Calculated properties

PBE+D3(BJ) predicts that Bi₂Sb₂P₃I₃ (space group Cm, monoclinic) (biaxially strained by +0.5% in the (001) plane) has a volume of 30 Å³/atom.
PBEsol predicts that Ti₂HfCN₂ (space group I4/mmm, tetragonal) ([001] axis strained uniaxially by -1.5%) has a volume of 10 Å³/atom.